DFT results

We ran r2SCAN on ZrPd₆Sn (space group P4/mmm, tetragonal) and found that its n(Zr 4d) per atom summed over filled states is 2.7, its barycentre of the filled part of the Zr 4d band referenced to the Fermi energy is -3.37 eV, its n(Pd 4d) per atom summed over filled states is 9.3, its barycentre of the filled part of the Pd 4d band referenced to the Fermi energy is -3.24 eV, its n(Sn 5s) per atom summed over filled states is 1.4 and its barycentre of the filled part of the Sn 5s band referenced to the Fermi energy is -7.83 eV.